Computed values

Task: estimate the GFN1-xTB (tight binding) result for tetragonal Nb7Sn (space group #139) (under biaxial strain of -1.2% in the (110) plane).
Answer: energy difference ΔE with respect to the unstrained lattice 1.252 meV per atom and avg. in-plane stress (+ = tension) -0.998 GPa

Task: estimate the MS-PBEl result for orthorhombic FePbGe (space group #57).
Answer: net magnetization 0.8 μB/atom

Task: estimate the r2SCAN result for KTlInF7 (space group Imma) (Imm2 order with 0% unlike pairs).
Answer: calculated electronic band gap 3.3 eV

Task: estimate the r2SCAN result for rhombohedral Mo2CrMn3 (space group #166).
Answer: atomic volume 12 Å3/atom

Task: estimate the LDA result for Y3P2 (space group R-3m) (remark: doubtful: it includes the strain energy of another functional's geometry).
Answer: E_f -1.3 eV per atom

Q: What does r2SCAN+rVV10 give for Ti2TaMoS8 (space group Pmm2)?
A: The E_f is -1.3 eV per atom.

Task: estimate the PBEsol result for monoclinic CuFeBr2I2 (space group #5).
Answer: atomic volume 31 Å3/atom

Q: What does r2SCAN give for CaIrCoSi2 (space group F222) (F222 order)?
A: The N(E) within ~0.4 eV of E_F is 0.366 states/eV per atom and the ΔE vs. I-4m2 order is 0.653 meV per atom.